Calculated properties

Crystal & System & Method & Remark & Energy relative to bulk hexagonal (P-3m1) phase and free H$_{2}$O at 0 K [meV per cation] \\
\hline
P-3m1 hexagonal La$_{2}$O$_{3}$ (0001) film, free-standing, 4 cation layers & indexed on a 3.9 × 3.9 × 6.1 Å cell, 2×2 cell, with 1 H2O taken up on each face per 53 Å² cell & HSE06 on r²SCAN+rVV10 geometries & not checked against measurements; it may have no barrier to the lower form; only metastable & 198.0 \\